First-principles data

Compound & System & Method & Remark & Energy of the crystal that it was cut from relative to the bulk monoclinic (P21/c) phase [meV per cation] \\
\hline
substrate-free Hf₀.₅Zr₀.₅O₂ film with a thickness of 2 cation layers, cut parallel to the (100) plane of the polar Pca21 crystal & bulk polarization along c, layer-by-layer Hf/Zr ordering, no adsorbates, face labels follow the as-cut polarization & r2SCAN on r2SCAN+rVV10 geometries & not checked against measurements & 54.6 \\
t-HfO₂ (100) slab in vacuum (P42/nmc, 8 cation layers) & indexed with a = 3.6 Å, b = 3.6 Å, c = 5.2 Å, coverage of 3 HF per 37 Å² on each surface & PBEsol on r2SCAN+rVV10 geometries & not checked against measurements & 134.8 \\
t-ZrO₂ (001) slab in vacuum (P42/nmc, 6 cation layers) & indexed with a = 3.6 Å, b = 3.6 Å, c = 5.2 Å, coverage of 1 H₂O per 26 Å² on each surface & r2SCAN+rVV10 & not checked against measurements & 60.9 \\